Computed values

crystal & space group & case & measured & functional & remark & result \\
\hline
LuCu5 & I-4m2 & neutral Lu-on-Cu antisite (6-fold site), under -2% of biaxial strain in the (001) plane, 24-atom cell, Cu-rich & - & BLYP & doubtful: it includes the strain energy of another functional's geometry & E$_{form}$ 3.57 eV \\
Si3GeSn2 & Imm2 & (100) surface, 4.1 Å film, hydrogen-capped & - & r²SCAN & - & E$_{vac}$ − E$_{CBM}$ 3.43 eV \\
ordered K$_{0.5}$Na$_{0.5}$AuS & Amm2 & - & - & PBE & - & K$_0$ 11 GPa \\
Si4Ge3Sn & R3m & - & - & PBE & - & lattice parameter a 4.042 angstrom; c-axis lattice parameter 39.63 angstrom \\
Ru2Co3Si5 & P4/mmm & (110) surface, 6.1 Å film & - & r²SCAN & - & theoretical E$_{gap}$ 0.00 eV \\
GaAl3PSbAs2 & Pm & - & - & PBEsol & - & Vickers hardness (empirical model) 5.538 GPa; aggregate compressional wave velocity V$_P$ 5.432 km/s; S-wave velocity of the polycrystalline material 3.037 km/s; Debye temperature derived from elastic moduli 350.6 K \\
ilmenite MgSnO$_3$ & - & - & MgSnO3 (phase not stated): optical gap = 3.38 eV (film, direct allowed, spray-deposited from 1:1 Mg:Sn solution, annealed at 500 C, Tauc plot) & HSE06@PBE & - & theoretical E$_{gap}$ 4.16 eV \\
Ta2O5 & Cmmm & Ti substituting for Ta, 1 in 8 & - & PBE & - & lattice parameter a 3.862 angstrom; b-axis lattice constant 13.09 angstrom; c-axis lattice parameter 3.879 angstrom; ⟨d$_{NN}$⟩ (dopant site, 6-fold coordination) 1.999 angstrom; relative change in mean atomic volume -0.661 % \\
TaNb2N3 & P-6m2 & neutral Nb-on-Ta antisite, 24-atom cell, from the pure elements & - & PBEsol & - & E$_{form}$ 0.00 eV \\
ordered Sb$_2$S$_{1.5}$Te$_{1.5}$ & - & neutral missing Sb atom (next to 5 S and 1 Te) in a sheet, relative to the pure elements, supercell of 20 atoms & - & PBEsol & - & E$_{form}$ 1.91 eV \\
ordered Al$_{0.75}$In$_{0.25}$ & I4/mmm & - & - & PBE & - & cell volume per atom 19.2 A^3/atom \\
alpha-As & - & two-dimensional structure, 2-layer slab & - & HSE06 & - & ionisation energy 4.23 eV \\